Computed values

Formula & System & Method & Remark & Result \\
\hline
V_O–2H complex near the a-HfO$_2$/a-SiO$_2$ interface in model 2 & at a depth of 0.3 Å in amorphous HfO$_2$ from interface 1 & r²SCAN & one site in one model; the passivant doesn't stay bonded at the defect; includes a wider rearrangement of the stack; an unsure charge correction; its depth differs with its charge; the same calculation in HSE06 missed its lab check & trap energy E$_T$ − E$_V$ for the +4/+2 transition, with respect to the a-HfO$_2$ valence band 1.98 eV \\
an O vacancy with added 2 H near the interface of amorphous HfO2 on amorphous Al2O3 & 0.1 Å into the amorphous Al2O3 from interface 1 & HSE06 & one site in one model; includes a wider rearrangement of the stack; this method missed its lab check & trap energy E$_T$ − E$_V$ for the +2/0 transition, with respect to the a-HfO$_2$ valence band 3.74 eV \\